Simulation summary

## Pb2Se5 in P1
r²SCAN+rVV10 and r²SCAN results
maximum squared thickness-shear coupling factor: 9.2 %
maximum e_31,f of a clamped film: 1.21 C/m²
largest piezoelectric energy harvesting (PEH) figure of merit: 3.1 GPa

## B3 La1 O10 Sr4 in Cm, No. 8
r²SCAN results
maximum squared thickness-shear coupling factor: 4.8 %
maximum e_31,f of a clamped film: 0.55 C/m²
largest piezoelectric energy harvesting (PEH) figure of merit: 3.2 GPa

## GeSbP in Pm
r²SCAN+rVV10 and r²SCAN results
maximum squared thickness-shear coupling factor: 2.6 %
maximum e_31,f of a clamped film: 0.32 C/m²
largest piezoelectric energy harvesting (PEH) figure of merit: 0.52 GPa

## aluminium thiophosphate in I-4, No. 82
r²SCAN results
maximum squared thickness-shear coupling factor: 1.1 %
maximum e_31,f of a clamped film: 0.24 C/m²
largest piezoelectric energy harvesting (PEH) figure of merit: 0.85 GPa

## Ba1 Ga1 La1 O4 in P2_12_12_1, No. 19
r²SCAN results
maximum squared thickness-shear coupling factor: 0.0 %
maximum e_31,f of a clamped film: 0.09 C/m²
largest piezoelectric energy harvesting (PEH) figure of merit: 0 GPa

## In1 O8 V3 in P1, No. 1
r²SCAN+U and HSE06 results
maximum squared thickness-shear coupling factor: 10.5 %
maximum e_31,f of a clamped film: 1.15 C/m²
largest piezoelectric energy harvesting (PEH) figure of merit: 9.4 GPa

## In1 S5 Sc1 Sr2 in Cmc2_1, No. 36
r²SCAN results
maximum squared thickness-shear coupling factor: 1.4 %
maximum e_31,f of a clamped film: 0.08 C/m²
largest piezoelectric energy harvesting (PEH) figure of merit: 0.05 GPa

## In2 Mn1 O6 Ti1 in R3, No. 146
r²SCAN+U and HSE06 results
maximum squared thickness-shear coupling factor: 8.2 %
maximum e_31,f of a clamped film: 1.17 C/m²
largest piezoelectric energy harvesting (PEH) figure of merit: 8.5 GPa